First-principles data

cobalt monosilicide (CoSi) (P213), B20 structure, (001)[100] shear, other stresses relaxed / r2SCAN / strain energy (at 18.6% shear strain): 134.6 meV/atom / strain energy (at 19.2% shear strain): 141.6 meV/atom / strain energy (at 20.1% shear strain): 151.6 meV/atom / strain energy (at 21% shear strain): 160.6 meV/atom
Re (P63/mmc), in shear on (0001) along [2-1-10], other stresses relaxed / r2SCAN (remark: in r2SCAN the structure is unstable, or nearly so, even before it's strained) / strain energy (at 1.4% shear strain): 1.5 meV/atom / strain energy (at 3.5% shear strain): 9.2 meV/atom / strain energy (at 7% shear strain): 36.5 meV/atom / strain energy (at 10.5% shear strain): 80.7 meV/atom / strain energy (at 12.2% shear strain): 107.5 meV/atom / strain energy (at 13% shear strain): 119.7 meV/atom
stannic sulfide (SnS2) (P-3m1), 1T polytype, pulled in tension in the [10-10] direction, other stresses relaxed / r2SCAN+rVV10 / strain energy (at 1% tensile strain): 0.9 meV/atom / strain energy (at 2.5% tensile strain): 5.3 meV/atom / strain energy (at 5% tensile strain): 20.0 meV/atom / strain energy (at 7.5% tensile strain): 42.5 meV/atom / strain energy (at 10% tensile strain): 70.9 meV/atom / strain energy (at 12.5% tensile strain): 103.5 meV/atom
zirconium (Zr) (P63/mmc), stretched along [2-1-10], otherwise unconstrained / r2SCAN / strain energy (at 6.2% tensile strain): 24.5 meV/atom / strain energy (at 7.5% tensile strain): 31.0 meV/atom